crystal & space group & theory & shear modulus [GPa] & Young's modulus [GPa] \\
\hline
C-type AlP3O9 & Cc & r²SCAN & 65 & 149 \\
Bi$_5$Ir$_2$O$_{12}$ & C2/m, No. 12 & r²SCAN & 48 & 128 \\
manganese(II) chromate & Cmcm, No. 63 & r2SCAN+U & 40 & 98 \\
Sc$_4$AsSe$_3$ & I4/mmm, No. 139 & r²SCAN & 52 & 130 \\
Li$_2$CoIn$_8$ & P4/mmm, No. 123 & r²SCAN & 20 & 54 \\
BaNi3V2O8(OH)2 & R-3m & r2SCAN+U & 41 & 108 \\
Sr2Mg2Sb3 & C2/m & r2SCAN+rVV10 & 26 & 64 \\
CdAlSbSe & R3m, No. 160 & r²SCAN & 24 & 62 \\